Computed values

the reaction CHCC* → CCC* + H* on Al/Cu-terminated θ-CuAl2(101) by harmonic transition-state theory on optB88-vdW//rev-vdW-DF2 (remark: the same calculation in rev-vdW-DF2 missed its lab check on barriers; the surface itself rearranges) → log10 of the forward rate constant in s⁻¹ at 200 °C -3.2, log10 of the forward rate constant in s⁻¹ at 300 °C -0.4, log10 of the forward rate constant in s⁻¹ at 400 °C 1.6, log₁₀(k_−1/s⁻¹), reverse step, per site with θ = 1 for each reacting adsorbate, T = 300 °C 4.7
reaction Rh(C2H4)2(acac)* → Rh(C2H4)2* + acac* on Rh(111) precovered with 11.4 Al per nm², 1.57 nm² cell, acac: acetylacetonate by harmonic transition-state theory on RPBE//rev-vdW-DF2 (remark: the surface itself rearranges; it may split as it lands; the layer has a lower arrangement that the search missed; the search may have missed a lower arrangement of the layer; may be too fast, as any rise to the separated fragments isn't counted) → log10 of the forward rate constant in s⁻¹ at 200 °C 9.4, log10 of the forward rate constant in s⁻¹ at 300 °C 10.2, log10 of the forward rate constant in s⁻¹ at 400 °C 10.7
reaction NiCp(NO)* → Ni(cyclo[CCHCHCHCH])(NO)* + H* on Al/Ni-terminated NiAl(110) precovered with 12.8 Al per nm², surface cell area 0.94 nm² by harmonic transition-state theory on RPBE//rev-vdW-DF2 (remark: the surface itself rearranges; the barrier may be too low, as DFT didn't follow the whole path; may be too fast, as any rise to the separated fragments isn't counted) → log10 of the forward rate constant in s⁻¹ at 200 °C -5.2, log10 of the forward rate constant in s⁻¹ at 300 °C -2.1, log10 of the forward rate constant in s⁻¹ at 400 °C 0.1, log10 of the reaction probability per gas-surface collision at 300 °C -3.4
the reaction Al(CH3)3* + MoCl5* → Al(CH3)3Cl* + MoCl4* on Mo(111) by harmonic transition-state theory on rev-vdW-DF2 (remark: this method missed its lab check on barriers; only an estimate, as no saddle converged; further bonds break past the saddle) → log10 of the forward rate constant in site⁻¹ s⁻¹ at 200 °C and unit coverages 4.2, log10 of the forward rate constant in site⁻¹ s⁻¹ at 300 °C and unit coverages 6.1, log10 of the forward rate constant in site⁻¹ s⁻¹ at 400 °C and unit coverages 7.4, log₁₀(k_−1/s⁻¹), reverse step, per site with θ = 1 for each reacting adsorbate, T = 300 °C 13.1